Calculated properties

crystal & case & functional & remark & free-surface segregation energy (substitutional, bulk TiSi2 reference, solute on the TiSi2 fracture face, negative = binding) [eV] \\
\hline
P_Si at the coincidence-site interface between C54 TiSi2(001) and TiN(111) terminated by Ti & solute density one per 1.38 nm², 7:19 coincidence cell, 4.2° rotation, TiN strained by -3.1% and -3.6%, cell setting with a shortest and c longest & r²SCAN & not checked against measurements; an idealized interface, with no sites tried inside the TiN; may not be fully relaxed; the host has moments that may be an artifact; the interface was relaxed in a higher electronic state; the conductor would break within itself first & -0.56 \\